First-principles data

harmonic transition-state theory on optB88-vdW//rev-vdW-DF2 gives c-[C(CH2CH3)(O)CHCCHCHCH]* → CH3CH2C(O)CHCCHCHCH* on Ru(0001) (remark: the same calculation in rev-vdW-DF2 missed its lab check on barriers) a log10(kf/s⁻¹) at 200 °C of 4.0, a log10(kf/s⁻¹) at 300 °C of 5.6, a log10(kf/s⁻¹) at 400 °C of 6.7 and a log10 kr (s⁻¹) for the reverse reaction at 300 °C of -0.8.